[r²SCAN] cubic In2LiNi in Fm-3m: theoretical density = 7.64 g cm⁻³, formation energy with respect to competing phases = 22 meV/atom, cohesion energy = 3.03 eV per atom, density of states at the Fermi level = 0.25 per eV per atom
[HSE06] monoclinic Hg2MgS4Zn in Pc: theoretical direct gap E_g^dir = 2.03 eV
[r²SCAN] monoclinic C3Mo2Th2 in C2/m: volume per atom = 16.1 Å³/atom
[a learned potential, which relaxed it where DFT didn't] hexagonal La3NiPd4 in P-6: volume of the structure optimised with an ML potential alone = 21.34 Å³/atom, formation energy (MLIP relaxation, no DFT) = -0.738 eV per atom, energy above hull after MLIP-only relaxation = 30 meV/atom
[r2SCAN+rVV10] monoclinic BiHgS4Sb in Cm: theoretical density = 6.06 g cm⁻³, formation energy with respect to competing phases = 51 meV/atom, cohesion energy = 2.93 eV per atom
[r2SCAN+rVV10] monoclinic BeC2N3 in C2/m: magnetic moment per atom = 0.00 μB per atom
[PBEsol] tetragonal BaH3Pd in P4/mbm: magnetic moment per atom = 0.00 μB per atom
[r2SCAN, for the best-conducting or the mean polarisation] cubic CaTl3 in Pm-3m: lowest plasmon energy for the most conductive or the average polarisation = 10.43 eV
[r²SCAN] tetragonal MgS2Zr in P4/mmm: magnetic moment per atom = 0.00 μB per atom
[an independent-particle absorption spectrum (r2SCAN+rVV10, shifted to HSE06's gap)] tetragonal BK3N2 in P4_2/mnm: E(α = 1 μm⁻¹) = 3.38 eV, ε_∞ (IPA) = 3.19, polarization anisotropy of the absorption onset = 0.12 eV, theoretical absorption onset relative to the band gap = 0.91 eV
[r²SCAN] tetragonal B2O9Si2Zn2 in P-4: high-frequency dielectric constant ε_∞ = 2.41
[r2SCAN+rVV10] CdSnAsP in I212121: volume per atom = 26.5 Å³/atom